DFT results

[r²SCAN+rVV10] Ga2S2Se monolayer, α-In2Se3 structure, sulfur-gallium-sulfur-gallium-selenium from the bottom, fixed-lattice homogeneous reversal starting from fourfold metal below and sixfold above, s the path length over all atoms, polar form whose fourfold metal lies below (remark: not checked against measurements): height of the middle anion above the metals' mean at s = 0.35 Å = 0.33 Å, height of the middle anion above the metals' mean at s = 0.67 Å = 0.30 Å, height of the middle anion above the metals' mean at s = 0.99 Å = 0.24 Å, height of the middle anion above the metals' mean at s = 1.31 Å = 0.18 Å, height of the middle anion above the metals' mean at s = 1.72 Å = 0.09 Å, height of the middle anion above the metals' mean at s = 2.07 Å = 0.01 Å